formula	symmetry	method	result
Bi3 Ca2 In4	C2/m, #12	r2SCAN+rVV10	principal component of the electric field gradient at the calcium site -0.80 ×10²¹ V/m²; (V_xx − V_yy)/V_zz at the Ca site 0.08; unsigned quadrupole coupling constant (QCC) of Ca 0.784 MHz; frequency of the uppermost Ca NQR line 0.168 MHz
C2 La7 Sn3	Cmmm, #65	r2SCAN meta-GGA	principal component of the electric field gradient at the carbon site -0.44 ×10²¹ V/m²; (V_xx − V_yy)/V_zz at the C site 0.05
Rb2TcBr4Cl2	I4/mmm	r2SCAN+rVV10	principal component of the electric field gradient at the rubidium site -0.44 ×10²¹ V/m²; (V_xx − V_yy)/V_zz at the Rb site 0.03; unsigned quadrupole coupling constant (QCC) of Rb 1.41 MHz; frequency of the uppermost Rb NQR line 0.704 MHz; principal component of the electric field gradient at the technetium site -3.05 ×10²¹ V/m²; (V_xx − V_yy)/V_zz at the Tc site 0.01
Li3Tl3CdBr8	R-3m	r2SCAN+rVV10	principal component of the electric field gradient at the cadmium site 1.29 ×10²¹ V/m²; (V_xx − V_yy)/V_zz at the Cd site 0.00
Ge2 Nb2 Sc1 Y1	P4mm, #99	r2SCAN meta-GGA	principal component of the electric field gradient at the yttrium site -4.93 ×10²¹ V/m²; (V_xx − V_yy)/V_zz at the Y site 0.00; principal component of the electric field gradient at the scandium site -1.75 ×10²¹ V/m²; (V_xx − V_yy)/V_zz at the Sc site 0.00; unsigned quadrupole coupling constant (QCC) of Sc 9.32 MHz; frequency of the uppermost Sc NQR line 2.00 MHz
K2 O7 Pb2 Ti2	P3̄, #147	r2SCAN meta-GGA	principal component of the electric field gradient at the potassium site 0.37 ×10²¹ V/m²; (V_xx − V_yy)/V_zz at the K site 0.00; unsigned quadrupole coupling constant (QCC) of K 0.544 MHz; frequency of the uppermost K NQR line 0.272 MHz; principal component of the electric field gradient at the lead site -38.7 ×10²¹ V/m²; (V_xx − V_yy)/V_zz at the Pb site 0.00
Ba1 Ir1 La1 O6	P312, #149	r2SCAN meta-GGA	principal component of the electric field gradient at the barium site -4.99 ×10²¹ V/m²; (V_xx − V_yy)/V_zz at the Ba site 0.00; unsigned quadrupole coupling constant (QCC) of Ba 28.5 MHz; frequency of the uppermost Ba NQR line 14.2 MHz; principal component of the electric field gradient at the lanthanum site 12.9 ×10²¹ V/m²; (V_xx − V_yy)/V_zz at the La site 0.00
Bi1 La1 Pt4	F4̄3m, #216	r2SCAN meta-GGA	principal component of the electric field gradient at the lanthanum site 0.00 ×10²¹ V/m²; principal component of the electric field gradient at the bismuth site 0.00 ×10²¹ V/m²
Be2 H5 K1	C2, #5	r2SCAN meta-GGA	principal component of the electric field gradient at the potassium site 1.13 ×10²¹ V/m²; (V_xx − V_yy)/V_zz at the K site 0.23; unsigned quadrupole coupling constant (QCC) of K 1.65 MHz; frequency of the uppermost K NQR line 0.830 MHz; principal component of the electric field gradient at the beryllium site -0.47 ×10²¹ V/m²; (V_xx − V_yy)/V_zz at the Be site 0.30
Lu1 O6 Ra2 Re1	Fm3̄m, #225	r2SCAN meta-GGA	principal component of the electric field gradient at the radium site 6.42 ×10²¹ V/m²; (V_xx − V_yy)/V_zz at the Ra site 0.00; principal component of the electric field gradient at the lutetium site -4.21 ×10²¹ V/m²; (V_xx − V_yy)/V_zz at the Lu site 0.00; unsigned quadrupole coupling constant (QCC) of Lu 355 MHz; frequency of the uppermost Lu NQR line 76.1 MHz
brannerite-type magnesium metavanadate	-	r2SCAN+rVV10	principal component of the electric field gradient at the magnesium site -0.72 ×10²¹ V/m²; (V_xx − V_yy)/V_zz at the Mg site 0.98; unsigned quadrupole coupling constant (QCC) of Mg 3.46 MHz; frequency of the uppermost Mg NQR line 0.918 MHz; principal component of the electric field gradient at the vanadium site 4.41 ×10²¹ V/m²; (V_xx − V_yy)/V_zz at the V site 0.32
La2 Ni1 Y1	Cmcm, #63	r2SCAN meta-GGA	principal component of the electric field gradient at the lanthanum site -4.31 ×10²¹ V/m²; (V_xx − V_yy)/V_zz at the La site 0.62; unsigned quadrupole coupling constant (QCC) of La 21.4 MHz; frequency of the uppermost La NQR line 4.41 MHz; principal component of the electric field gradient at the yttrium site 5.18 ×10²¹ V/m²; (V_xx − V_yy)/V_zz at the Y site 0.22
Mg3ZnO4	Cm	r2SCAN meta-GGA	principal component of the electric field gradient at the zinc site 0.95 ×10²¹ V/m²; (V_xx − V_yy)/V_zz at the Zn site 0.69; unsigned quadrupole coupling constant (QCC) of Zn 2.81 MHz; frequency of the uppermost Zn NQR line 0.781 MHz
Br1 Ga1 Ge1	Cmcm, #63	r2SCAN+rVV10	principal component of the electric field gradient at the gallium site -16.9 ×10²¹ V/m²; (V_xx − V_yy)/V_zz at the Ga site 0.32; unsigned quadrupole coupling constant (QCC) of Ga 69.9 MHz; frequency of the uppermost Ga NQR line 35.5 MHz; principal component of the electric field gradient at the germanium site -1.82 ×10²¹ V/m²; (V_xx − V_yy)/V_zz at the Ge site 0.24
K2CeAcTe4	P2/m	r2SCAN+rVV10	principal component of the electric field gradient at the actinium site 5.24 ×10²¹ V/m²; (V_xx − V_yy)/V_zz at the Ac site 0.46
Cd3 Cl8 In2	C2/m, #12	r2SCAN+rVV10	principal component of the electric field gradient at the indium site -2.93 ×10²¹ V/m²; (V_xx − V_yy)/V_zz at the In site 0.32; unsigned quadrupole coupling constant (QCC) of In 54.6 MHz; frequency of the uppermost In NQR line 9.02 MHz
Gd1 O1 Sb1 Zn1	P4/nmm, #129	r2SCAN meta-GGA	principal component of the electric field gradient at the gadolinium site 18.6 ×10²¹ V/m²; (V_xx − V_yy)/V_zz at the Gd site 0.00; unsigned quadrupole coupling constant (QCC) of Gd 570 MHz; frequency of the uppermost Gd NQR line 285 MHz; principal component of the electric field gradient at the zinc site -0.85 ×10²¹ V/m²; (V_xx − V_yy)/V_zz at the Zn site 0.00
antiperovskite Ti₃InC	Pm3̄m, #221	r2SCAN meta-GGA	principal component of the electric field gradient at the titanium site -11.4 ×10²¹ V/m²; (V_xx − V_yy)/V_zz at the Ti site 0.00; unsigned quadrupole coupling constant (QCC) of Ti 68.3 MHz; frequency of the uppermost Ti NQR line 14.6 MHz; principal component of the electric field gradient at the indium site 0.00 ×10²¹ V/m²; principal component of the electric field gradient at the carbon site 0.00 ×10²¹ V/m²
Cd1 Cu2 S2 Se2 Si1	Fmm2, #42	r2SCAN meta-GGA	principal component of the electric field gradient at the copper site 1.73 ×10²¹ V/m²; (V_xx − V_yy)/V_zz at the Cu site 0.36; unsigned quadrupole coupling constant (QCC) of Cu 9.20 MHz; frequency of the uppermost Cu NQR line 4.70 MHz; principal component of the electric field gradient at the cadmium site 7.15 ×10²¹ V/m²; (V_xx − V_yy)/V_zz at the Cd site 0.23
La4CTe	C2/c	r2SCAN meta-GGA	principal component of the electric field gradient at the carbon site -0.43 ×10²¹ V/m²; (V_xx − V_yy)/V_zz at the C site 0.56; principal component of the electric field gradient at the tellurium site -0.99 ×10²¹ V/m²; (V_xx − V_yy)/V_zz at the Te site 0.52
Co1 Li7 N4	P4₂/nmc, #137	r2SCAN meta-GGA	principal component of the electric field gradient at the cobalt site 2.28 ×10²¹ V/m²; (V_xx − V_yy)/V_zz at the Co site 0.00; unsigned quadrupole coupling constant (QCC) of Co 23.1 MHz; frequency of the uppermost Co NQR line 4.96 MHz; principal component of the electric field gradient at the nitrogen site 5.60 ×10²¹ V/m²; (V_xx − V_yy)/V_zz at the N site 0.22
Mo4 Nb1 W3	Pmmm, #47	r2SCAN meta-GGA	principal component of the electric field gradient at the niobium site -0.36 ×10²¹ V/m²; (V_xx − V_yy)/V_zz at the Nb site 0.57; unsigned quadrupole coupling constant (QCC) of Nb 2.75 MHz; frequency of the uppermost Nb NQR line 0.447 MHz
Mg2Rh5PdB2	P4/mbm	r2SCAN meta-GGA	principal component of the electric field gradient at the magnesium site -0.35 ×10²¹ V/m²; (V_xx − V_yy)/V_zz at the Mg site 0.09; unsigned quadrupole coupling constant (QCC) of Mg 1.68 MHz; frequency of the uppermost Mg NQR line 0.503 MHz; principal component of the electric field gradient at the palladium site 3.74 ×10²¹ V/m²; (V_xx − V_yy)/V_zz at the Pd site 0.00
K1 Li12 Na2 O16 Rb1 Si4	I4/m, #87	r2SCAN meta-GGA	principal component of the electric field gradient at the silicon site 1.07 ×10²¹ V/m²; (V_xx − V_yy)/V_zz at the Si site 0.10